{"formula": "MgCuSn", "sg": "F-43m", "xc": "DFT-PBEsol", "electronic density of states near the Fermi level (within about 0.2 eV) [states/eV per atom]": 0.341, "⟨vF⟩ [10⁵ m/s]": 9.984, "shear modulus (VRH average) [GPa]": 38.86, "VRH-averaged elastic modulus E [GPa]": 98.83, "elastic constant C11 [GPa]": 122.2, "elastic constant C12 [GPa]": 47.05}
{"formula": "AlCuRh₂", "sg": "P4/mmm, tetragonal", "xc": "DFT (LDA)", "frequency of the lowest Γ-point optical mode (negative values denote imaginary frequencies) [1/cm]": 96.77}
{"formula": "InAlN2", "sg": "R-3m", "xc": "SCAN", "electron effective mass [m_e]": 0.20}
{"formula": "MoZrN₂", "sg": "P6̄m2, hexagonal", "xc": "DFT-PBEsol", "direction-averaged ρλ [10⁻¹⁶ Ω m²]": 13.38, "basal-plane ρλ [10⁻¹⁶ Ω m²]": 12.21, "(ρλ)_c [10⁻¹⁶ Ω m²]": 16.56, "Hill-averaged Poisson ratio": 0.304, "polycrystalline P-wave velocity [km s⁻¹]": 7.639, "polycrystalline shear wave velocity [km s⁻¹]": 4.054}